DFT results

According to LDA, Cu [Fm-3m] has a density of states N(E) averaged over approximately EF ± 0.2 eV of 0.277 states/eV per atom, a mean Fermi speed of 11.54 10⁵ m/s, a modulus of rigidity (Hill average) of 71.07 GPa, a Young's modulus (Voigt–Reuss–Hill average) of 190.7 GPa, an elastic constant C11 of 249.5 GPa and an elastic constant C12 of 177.1 GPa. Experimentally, Cu (Fm-3m) has a shear modulus of 48.3 GPa (293 K, isotropic aggregate), a Young's modulus of 129.8 GPa (fcc), a C11 of 168 GPa (fcc, single crystal, 298 K) and a C12 of 121 GPa (single crystal, 300 K).